HSE06 gives Ta on Hf's site near the interface of monoclinic HfO2(001) on amorphous SiO2 (1.0 Å into the monoclinic HfO2 from interface 2, at a site bonded to 7 O) (remark: one site in one model; this method missed its lab check) a vertical charge-transition level from +1 to 0, measured from the m-HfO₂ valence-band maximum of 5.85 eV, a relaxation energy after the vertical transition from charge +1 to 0 of 0.99 eV, a vertical charge-transition level from 0 to +1, measured from the m-HfO₂ valence-band maximum of 3.79 eV, a relaxation energy after the vertical transition from charge 0 to +1 of 1.08 eV and a 1D configuration coordinate offset ΔQ, charge states +1/0 of 4.6 amu^½ Å.

rev-vdW-DF2 gives Al(CH3)3 adsorbed on Al/Rh-terminated RhAl(110) precovered with 3.0 CH2CHCH2 per nm² (1.01 nm² cell) (remark: this method missed its lab check on clean surfaces) an adsorbate binding energy (negative = attractive) of -1.17 eV and a change in adsorption energy relative to the clean surface (positive = weaker binding) of 0.30 eV.